When Ge diffusing by the vacancy mechanism in tetragonal Nb<sub>4</sub>N<sub>3</sub> [#139] (substitutional on the Nb site, paired with V_Nb) is calculated with r²SCAN, the Bader charge on Ge at the saddle point is -0.58 e, the m_Ge at the TS is 0 μB, the relaxation volume at the saddle point is 5.3 Å^3, the minimum Ge-Nb distance at the transition state is 2.48 angstrom and the minimum Ge-N distance at the transition state is 2.67 angstrom. When an extra Ge atom in amorphous Ta75Si25 (relaxed from the largest voids, mean over sites) is calculated with r²SCAN (remark: a learned potential made the glass), the net atomic charge of Ge from Bader analysis, saddle point of the easiest hop is -1.01 e, the Bader atomic volume of Ge at the saddle point of the lowest-barrier jump is 17.7 Å^3, the local magnetic moment of Ge at the transition state of the lowest-barrier jump is 0 μB and the distance between Ge and the closest neighboring atom at the saddle point of the lowest-barrier jump is 2.44 angstrom.